DFT results

Task: estimate the PET-MAD-S 1.6 (machine-learned potential) result for V2AlC MAX phase [P63/mmc] (-1% uniaxial strain along [11-20]) (remark: without LO-TO splitting).
Answer: highest optical phonon frequency at Γ 709 cm^-1

Task: estimate the DFT-r2SCAN result for AcK$_{2}$SbTe$_{4}$ [P2/m, no. 10] (remark: without LO-TO splitting).
Answer: highest optical phonon frequency at Γ 139 cm^-1

Task: estimate the MACE-MPA-0 (machine-learned potential) result for AuKRbAs [Ama2, no. 40] (remark: without LO-TO splitting).
Answer: highest optical phonon frequency at Γ 202 cm^-1

Q: What does PET-OMat-S (machine-learned potential) give for ScCo [Pm-3m] (remark: without LO-TO splitting)?
A: The highest optical phonon frequency at Γ is 215 cm^-1.